Computed values

crystal, space group, functional, result
F1 Na3 O4 Se1, "P-43m, cubic", DFT (r2SCAN), total magnetic moment per atom 0.00 μB/atom
As1 Ni1 P1, "P2₁3, cubic", DFT (r2SCAN), imaginary part of the interband dielectric function averaged over 800–2500 nm 19.2; spectrally averaged (700–1350 nm) volume-normalised absorption of a small nanosphere in water 1.9 μm² per μm³; spectrally averaged (400–700 nm) volume-normalised absorption of a small nanosphere in water 6.8 μm² per μm³